Simulation summary

Within transition-state theory on r2SCAN+rVV10, the etch step (*C)2(*CH)CH + H2O(g) → (*C)2CH(OH) + *CH2 (H2O breaking the C-C dimer bond) on diamond(100)-(2×1), with one H on each dimer atom (1.01 nm² cell) (remark: this method missed its lab check on barriers; the saddle may be that of another motion) is found to have a log10(r/s⁻¹) for barrier crossing per vacant site from the gas at 1 Torr and 25 °C of -51.3, a log10(r/s⁻¹) for barrier crossing per vacant site from the gas at 1 Torr and 250 °C of -27.5, a log10(r/s⁻¹) for barrier crossing per vacant site from the gas at 1 Torr and 600 °C of -14.6 and a common logarithm of the rate coefficient in s⁻¹ for crossing the barrier from the adsorbed state at 25 °C of -45.4.
Within HSE06 ΔSCF on r2SCAN+rVV10 geometries, a surface Hf atom (bonded to 4 O and 2 F, and to O of the adsorbate; 1.1 Å below the adsorbate-free surface's top heavy atom; one of 2 alike) beside intact adsorbed Mo(CO)6 on fluorinated monoclinic HfO2(001), with 7.6 bridging F per nm² (coverage 0.95 per nm²) (remark: its lab check passed, but had no case like this; one of several forms of this termination; the surface is metastable, as it has a lower form; less sure for a transition metal in a compound) is found to have a binding energy offset of the hafnium 4f7/2 photoemission peak from the substrate's own peak of 0.17 eV.
The reaction Sr-O + NH3 → Sr-NH2 + H-O of one molecule with one Sr-O bond in non-crystalline SrTiO3 (at one 2.61 Å Sr–O bond chosen for a low-energy product, with the attacked Sr bonded to 8 O and the leaving O bonded to 1 Ti and 3 Sr at 87°, 104° and 159° to the bond) was studied in PBE0-D3(BJ) on r2SCAN+rVV10 geometries (remark: barely checked against measurements; a learned potential made the glass; other bonds change too; probably about 0.2 eV too low, to judge by coupled cluster on molecules; the search is unsure in glasses with a metal; the attacked bond doesn't fully break), where its ΔE‡ (relative to the separated gas molecule and glass) equals 0.31 eV and its activation energy relative to the molecule's lowest-energy state next to the bond equals 0.26 eV.
the step RhCl(CO)2* + Si* → Rh(CO)2* + SiCl* on Rh(211) with a preadsorbed Si coverage of 3.7 nm⁻² (A = 1.07 nm²) was studied in rev-vdW-DF2 (remark: this method missed its lab check on clean surfaces' barriers; the clean surface's value is doubtful), where its ΔΔE_TS (covered − clean, each vs. gas phase) equals -0.31 eV.
W incorporated on the Mg sublattice (W(Mg)) in ordered Mg0.5Zn0.5O (Pmc21) (alloy with an ordered atomic arrangement) was studied in DFT-r2SCAN (remark: this charge state isn't settled), where its Bader charge on W for defect charge state q = 0 equals 1.74 e.
Within DFT-r2SCAN, an O atom (bonded to 1 In and 4 Zn; 3.98 Å from the defect) at interstitial H (charge -1; as a hydroxyl; nearest metals Zn at 2.2 Å, Zn at 2.5 Å, Zn at 2.6 Å, In at 2.8 Å and In at 2.9 Å) in a-In-Zn-O (cation ratio In:Zn = 1:2) (remark: not checked against measurements; a learned potential made the glass; it may ionize in a larger cell; metals trap two of the electrons, and in HSE06 such forms are almost never as stable as charge +1; without the cell's charged background, about 0.2 eV higher per unit of positive charge; with the core hole its sign may differ) is found to have an O 1s XPS binding energy shift (initial-state approximation) referenced to the mean of all O sites in the defect-free film of 0.05 eV and a change in the atom's initial-state O 1s binding energy on introducing the defect of 0.07 eV.
Within DFT-r2SCAN, the 15 O atoms (those within 4 Å of the defect) at an O vacancy (charge 0; the missing O was bonded to 3 In and 1 Ga; nearest metals In at 1.7 Å, Ga at 2.1 Å, In at 2.3 Å, In at 2.4 Å and Ga at 3.0 Å) in a-In-Ga-O (cation ratio In:Ga = 1:2) (remark: not checked against measurements; a learned potential made the glass) is found to have a mean O 1s binding energy shift in the initial-state approximation, relative to the same atoms without the defect of 0.18 eV.
Within DD-PBE0 on HSE06 geometries, Ga on Zr's site next to Ge on Zr's site in monoclinic ZrO2 (P21/c) (charge 0, spin 1/2, about C1 symmetry, nucleus: Zr with 7 O at 2.02 to 2.37 Å, 2.37 Å from the atom with the most spin) (remark: a lower, rearranged state exists; the sign means little, as η is near 1) is found to have a quadrupole interaction constant eQV_zz/h for zirconium-91 of -49.3 MHz.
the step NH3* + I* → NH2* + HI* on Mo(321) with a preadsorbed I coverage of 6.3 nm⁻² (A = 1.11 nm²) was studied in RPBE//rev-vdW-DF2 (remark: not checked against measurements; an adsorbed state may be short-lived), where its energy of reaction with all species adsorbed separately equals 1.23 eV.
A Si atom (bonded to 3 Si at 2.35 to 2.46 Å; 2.4 Å from the defect's centre; 2.5 Å into the Si from the interface) at a Si vacancy with added 2 H (charge 0; 3.4 Å into the Si from the interface) in a stack of structural model 3 of SiO2 on (001)-oriented Si was studied in PBEsol ΔSCF on HSE06 geometries (remark: atoms' shifts narrowly missed their lab check; one small model of the interface; the frozen core made Si's shifts 12% too large in test molecules), where its Si 2p CLS vs. the same atom with the defect absent equals 0.06 eV, its Si 2p core-level shift in the initial-state approximation, with respect to the same atom in the absence of the defect equals 0.43 eV and its ΔEB^final(Si 2p), screening term only, vs. the same atom without the defect equals -0.37 eV.
diffusion of the pair of substitutional Ge and a vacancy on Si sites along the (114)[1-10] symmetric tilt grain boundary in C11b WSi2 was studied in RPBE (remark: not checked against measurements; may be too low, as the bulk's cell is small), where its migration barrier in the easiest direction minus the bulk's, plus the segregation energy equals -1.26 eV.
Within PBEsol on HSE06 geometries, a pair made of F incorporated on the O sublattice and Al incorporated on the Si sublattice (F(O)–Al(Si)) in zirconium silicate (I41/amd) (q = -1, S = 1/2, approximate Cs symmetry) is found to have a sum of Al atomic spin populations of 0.00 electrons, a sum of F atomic spin populations of 0.03 electrons, a sum of O atomic spin populations of 0.17 electrons, a sum of Si atomic spin populations of 0.03 electrons and a sum of Zr atomic spin populations of 0.77 electrons.